{"compound": "amorphous InZnO_x (In/Zn = 2/1)", "system": "Zn atom (bonded to 4 O; 3.48 Å from the defect) at an O vacancy (charge +2; the missing O was bonded to 4 In; nearest metals In at 2.4 Å, In at 2.5 Å, In at 2.5 Å, In at 2.7 Å and Zn at 3.5 Å)", "method": "HSE06 on r²SCAN geometries", "remark": "such values missed their lab check; a learned potential made the glass", "quadrupole coupling C_Q of ⁶⁷Zn [MHz]": 29.4}
{"compound": "amorphous InZnO_x (In/Zn = 5/1)", "system": "Zn atom (bonded to 4 O; 3.56 Å from the defect) at an O vacancy holding two H (charge 0; as two H on metals; the missing O was bonded to 2 In and 1 Zn; nearest metals Zn at 1.9 Å, In at 2.2 Å, In at 2.4 Å, Zn at 3.2 Å and In at 3.4 Å)", "method": "LAK on r²SCAN geometries", "remark": "such values missed their lab check; a learned potential made the glass; the structure isn't a minimum in HSE06", "quadrupole coupling C_Q of ⁶⁷Zn [MHz]": -15.3}